Computed values

[HSE06 on r2SCAN geometries] SiC (P63mc), interstitial Li at the Si core of the basal 90° Shockley partial, 4H polytype, Burgers vector 1/3⟨1-100⟩, line along ⟨11-20⟩, glide plane (0001), core structure: glide set, with the single-period reconstruction, one defect per 12.3 Å of line (remark: the same calculation in r2SCAN missed its lab check in Si; the clean core has a lower form, which was corrected for): dislocation binding energy for a Fermi level 0.76 eV above the valence band maximum, positive if attractive = 0.33 eV, dislocation binding energy for a Fermi level 2.61 eV above the valence band maximum, positive if attractive = 0.48 eV